Computed values

According to diffusion Monte Carlo, γ-CuI in F-43m (on the r2SCAN+rVV10 structure) has a crystal cohesive energy of 2.63 eV per atom. Experiment gives it a cohesive energy of 124.6 kcal/mol, or 2.702 eV per atom (298 K).
According to r2SCAN, α-BaZn2As2 in Pnma has a crystal cohesive energy of 2.98 eV per atom.
At the RPA level, orthorhombic PdGe (at the r2SCAN geometry) shows a crystal cohesive energy of 4.15 eV per atom.
According to r2SCAN+rVV10, RuO2 in Pa-3 has a crystal cohesive energy of 5.31 eV per atom. Experiment gives RuO2 (P42/mnm) a cohesive energy of 5.02 eV per atom (heats of formation).
According to r2SCAN, Ca2ZnSi2O7 in P-421m has a crystal cohesive energy of 5.90 eV per atom.
At the r2SCAN level, rock-salt ThN in Fm-3m shows a crystal cohesive energy of 7.08 eV per atom. In experiments on it, the cohesive energy is 1426 kJ/mol (heats of formation).
According to r2SCAN, CsAg5Te3 in P42/mnm has a crystal cohesive energy of 2.79 eV per atom.
According to RPA, Pd2Al in Pnma (at the r2SCAN geometry) has a crystal cohesive energy of 4.31 eV per atom.
At the r2SCAN level, EuZn2P2 in P-3m1 shows a crystal cohesive energy of 3.24 eV per atom.
At the r2SCAN level, BaZnOS in Cmcm shows a crystal cohesive energy of 4.36 eV per atom.
At the r2SCAN level, Zn2P2S6 in C2/m shows a crystal cohesive energy of 3.27 eV per atom.
According to r2SCAN, K2Mn(SO4)2·2H2O in P-1 has a crystal cohesive energy of 4.20 eV per atom.
At the r2SCAN+rVV10 level, C14 TiCr2 shows a crystal cohesive energy of 4.04 eV per atom.
At the r2SCAN level, L21 Ni2HfGa shows a crystal cohesive energy of 5.19 eV per atom.
According to r2SCAN, AlCl3 in C2/m has a crystal cohesive energy of 3.64 eV per atom. As measured, AlCl3 (C2/m) has a cohesive energy of 1395.6 kJ/mol (298.15 K, enthalpy of atomisation at 298 K).
According to r2SCAN, cubic BaZrO3 in Pm-3m has a crystal cohesive energy of 6.85 eV per atom.
According to r2SCAN, Cs in Im-3m has a crystal cohesive energy of 0.68 eV per atom. Measurements on it find a cohesive energy of 78 kJ/mol.
According to r2SCAN+rVV10, PbCl2-type SnCl2 has a crystal cohesive energy of 3.25 eV per atom. In the lab, it shows a cohesive energy of 870.6 kJ/mol, or 3.008 eV per atom (atomisation enthalpy at 298 K).
At the r2SCAN level, Gd5Si3 in P63/mcm shows a crystal cohesive energy of 4.99 eV per atom.
At the r2SCAN+rVV10 level, skutterudite CoAs3 shows a crystal cohesive energy of 3.85 eV per atom.
According to r2SCAN+rVV10, CoP in Pnma has a crystal cohesive energy of 4.80 eV per atom.
According to r2SCAN, Cu12Sb4S13 in I-43m has a crystal cohesive energy of 3.59 eV per atom.
At the r2SCAN+rVV10 level, UAl3 in Pm-3m shows a crystal cohesive energy of 4.56 eV per atom.
At the r2SCAN level, LuPd3 in Pm-3m shows a crystal cohesive energy of 5.08 eV per atom.